Calculated properties

Ag substituting for Ti in HfTiC2 [R-3m] (1 in 7) was studied in DFT (LDA), where its unit-cell parameter a equals 3.158 angstrom, its c equals 15.26 angstrom, its doped-site bond distance d_avg, averaged over the 6 nearest neighbours equals 2.256 angstrom and its ΔV_atom/V_atom equals 1.084 %.
Within DFT-PBEsol, InGaP2 [Pm] is found to have a unit-cell parameter a of 6.934 angstrom, a b lattice parameter of 3.997 angstrom and a c of 9.817 angstrom.